Computed values

formula	system	functional	remark	result
c-In$_2$O$_3$	Hf$_{\mathrm{In}}$–F$_{\mathrm{i}}$ complex, charge +1, spin 1/2, on the In site with 6 O at a mean 2.19 Å, about C1 symmetry, nucleus: O with 1 Hf at 2.15 Å and 3 In at 2.19 to 2.22 Å, 2.58 Å from the atom with the most spin	HSE	a lower, rearranged state exists	p-orbital spin population in the atom's PAW sphere 0.035 electrons
amorphous mixed oxide of indium, gallium and zinc in the atomic proportions 3:1:1	O atom (neighbours Ga at 1.93 Å (which has 5 O), Zn at 2.08 Å (5 O), In at 2.18 Å (6 O), In at 2.34 Å (6 O)), quenched, defect-free, sample ID 7	LAK ΔSCF on r²SCAN geometries	not checked against measurements; a learned potential made the glass	O 1s XPS binding energy shift vs. the mean over O atoms in the defect-free film -0.62 eV